DFT-r2SCAN gives LiMgPtAl (F-43m) a plasma energy ħω_p of 7.65 eV, a square root of the mean-square Fermi velocity of 10.4 ×10⁵ m/s and an interconnect figure of merit ρλ of 8.94 ×10⁻¹⁶ Ω m².
DFT-r2SCAN gives monoclinic wolframite-type cupric tungstate a principal component of the electric field gradient at the copper site of -16.9 ×10²¹ V/m², an EFG asymmetry parameter η at the Cu site of 0.02, a size of the Cu NMR quadrupolar coupling C$_{Q}$ of 89.8 MHz, a max. NQR freq. (Cu) of 44.9 MHz, a principal component of the electric field gradient at the tungsten site of 10.9 ×10²¹ V/m² and an EFG asymmetry parameter η at the W site of 0.73.